Simulation summary

Crystal & Symmetry & Method & Result & measured \\
\hline
GaHf$_{3}$N$_{5}$ & C2/m & r2SCAN & crystallographic density D$_{x}$ 10.07 g cm⁻³; E$_{hull}$ (compound itself excluded from the hull) 88 meV atom⁻¹; cohesive energy 6.61 eV atom⁻¹; DOS at the Fermi level 0.08 per eV per atom & - \\
BaAgZnO3 & P1 & r2SCAN & crystallographic density D$_{x}$ 5.56 g cm⁻³; E$_{hull}$ (compound itself excluded from the hull) 110 meV atom⁻¹; cohesive energy 4.00 eV atom⁻¹ & - \\
Ge$_{2}$HfN$_{5}$Y & P3m1 & r2SCAN & crystallographic density D$_{x}$ 7.39 g cm⁻³; E$_{hull}$ (compound itself excluded from the hull) 126 meV atom⁻¹; cohesive energy 5.57 eV atom⁻¹ & - \\
Ag$_{12}$Au$_{4}$SeTe$_{7}$ & R3 & r2SCAN & crystallographic density D$_{x}$ 8.98 g cm⁻³; E$_{hull}$ (compound itself excluded from the hull) 2 meV atom⁻¹; cohesive energy 2.87 eV atom⁻¹ & - \\
P$_{4}$PtSi$_{2}$ & P$\bar{3}$ & r2SCAN+rVV10 & crystallographic density D$_{x}$ 4.79 g cm⁻³; E$_{hull}$ (compound itself excluded from the hull) 39 meV atom⁻¹; cohesive energy 4.68 eV atom⁻¹ & - \\
NbSeF2 & P-1 & r2SCAN+rVV10 & crystallographic density D$_{x}$ 4.74 g cm⁻³; E$_{hull}$ (compound itself excluded from the hull) 55 meV atom⁻¹; cohesive energy 5.19 eV atom⁻¹; DOS at the Fermi level 0.13 per eV per atom & - \\
LaPd$_{6}$Si$_{3}$ & Pnma & r2SCAN & crystallographic density D$_{x}$ 8.72 g cm⁻³; E$_{hull}$ (compound itself excluded from the hull) 34 meV atom⁻¹; cohesive energy 5.03 eV atom⁻¹; DOS at the Fermi level 0.39 per eV per atom & - \\
Cu$_{3}$P$_{2}$V & Cm & r2SCAN+rVV10 & crystallographic density D$_{x}$ 6.73 g cm⁻³; E$_{hull}$ (compound itself excluded from the hull) 80 meV atom⁻¹; cohesive energy 4.36 eV atom⁻¹; DOS at the Fermi level 0.23 per eV per atom & - \\
V5Mn4C2 & I4/mmm & PBEsol & crystallographic density D$_{x}$ 7.16 g cm⁻³; E$_{hull}$ (compound itself excluded from the hull) 42 meV atom⁻¹; DOS at the Fermi level 0.57 per eV per atom & - \\
CaPd2O2(SeO4) & P-1 & r2SCAN & crystallographic density D$_{x}$ 5.11 g cm⁻³; E$_{hull}$ (compound itself excluded from the hull) 147 meV atom⁻¹; cohesive energy 4.16 eV atom⁻¹ & - \\
O$_{4}$SiZn$_{2}$ & P4$_{1}$22 & r2SCAN & crystallographic density D$_{x}$ 5.47 g cm⁻³; E$_{hull}$ (compound itself excluded from the hull) 86 meV atom⁻¹; cohesive energy 4.89 eV atom⁻¹ & O4SiZn2 (willemite, R-3): density = 4.04 g/cm³ (specific gravity of natural mineral) \\
As$_{2}$CdRbTi & Cmmm & r2SCAN & crystallographic density D$_{x}$ 4.67 g cm⁻³; E$_{hull}$ (compound itself excluded from the hull) 86 meV atom⁻¹; cohesive energy 3.11 eV atom⁻¹ & - \\